DFT results

| crystal | symmetry | theory | remark | energy of mixing from TiIrGe and TiIrSi in the P-6m2 structure [meV/atom] |
|---|---|---|---|---|
| Ti2Ir2SiGe | P-6m2 | DFT (PBEsol) | doubtful: the cell and its end members may not have kept one structure | 6.051 |